First-principles data

r2SCAN+rVV10 run on glassy La₂Si₂O₇, reaction La-O + H2O → La-OH + H-O of one molecule with one La-O bond, product state at one 2.16 Å bond chosen for a low-energy transition state, attacked La bonded to 6 O, leaving O bonded to 3 La at 127° and 138° to that bond (remark: a learned potential made the glass; other bonds change too; the attacked bond doesn't fully break) finished: Bader charge of the attacked La = 2.23 e, Bader charge of the leaving O = -1.34 e, Bader charge of the molecule's O = -1.33 e, Bader charge of the transferred H = 0.60 e
r2SCAN+rVV10 run on glassy LaAlO₃, reaction La-O + H2O → La-OH + H-O of one molecule with one La-O bond, at one 2.5 Å bond picked for a low transition state, with the attacked La bonded to 6 O, and the leaving O to 1 Al and 3 La at angles of 91°, 111° and 141° to the bond, before the molecule comes (remark: a learned potential made the glass) finished: Bader charge of the attacked La = 2.17 e, Bader charge of the leaving O = -1.52 e